Compound & Space group & Theory & Result \\
\hline
Au1 Hf1 In1 & I4/mmm & r²SCAN & states at the Fermi level 0.24 per eV per atom \\
Cu1 Sm1 Sn1 & P6$_{3}$/mmc & r²SCAN & mean Bader charge (Sm) 1.53 e; mean Bader charge (Cu) -0.51 e; mean Bader charge (Sn) -1.02 e \\
C$_{14}$H$_{10}$ClNO$_{6}$ & P-1 & r2SCAN+rVV10 & mean electron mass 6.20 electron masses \\
C28H22N8O6 & P-1 & r2SCAN+rVV10 & nearest neighbours (H–O) 1.04 Å; nearest neighbours (C–H) 1.08 Å; nearest neighbours (C–O) 1.22 Å; nearest neighbours (C–N) 1.30 Å; nearest neighbours (C–C) 1.38 Å \\
Br5 Ca1 Cs2 Na1 & Cmc2$_{1}$ & r2SCAN+rVV10 & energy of formation -2.1 eV per atom \\
Ga1 Sb3 Zr2 & P-4m2 & r²SCAN & electrons per atom (filled shells, Zr 4d) 3.2; band centre from the Fermi level (filled shells, Zr 4d) -1.96 eV; electrons per atom (filled shells, Ga 4s) 1.2; band centre from the Fermi level (filled shells, Ga 4s) -6.27 eV; electrons per atom (filled shells, Ga 4p) 2.2; electrons per atom (filled shells, Sb 5s) 1.5 \\
Ag1 F6 Ir1 Li1 & C2/c & r²SCAN & energy of formation -1.9 eV per atom \\
C$_{2}$H$_{8}$NCl & P2$_{1}$/m & r2SCAN+rVV10 & elastic constant (C11) 20.1 GPa; elastic constant (C12) 7.4 GPa; elastic constant (C13) 10.9 GPa; elastic constant (C22) 35.7 GPa; elastic constant (C23) 12.1 GPa; elastic constant (C33) 24.6 GPa \\